First-principles data

Calculations on a surface Ru atom (bonded to 2 H and 9 Ru, and to C of the adsorbate; 0.1 Å above the adsorbate-free surface's top heavy atom) beside intact adsorbed CF2 on Ru(0001) surface with a monolayer of hydrogen adsorbed at fcc hollow sites (coverage 0.99 per nm²) with PBEsol ΔSCF on r2SCAN+rVV10 geometries (remark: its lab check passed, but had no case like this; at best metastable, as a reacted form is lower; a bond of the surface opens) yield a core-level Ru 3d5/2 binding energy (from the Fermi level, calibrated to one measured line) of 279.85 eV and a core-level Ru 3d5/2 binding-energy shift (relative to the substrate's own line) of -0.15 eV.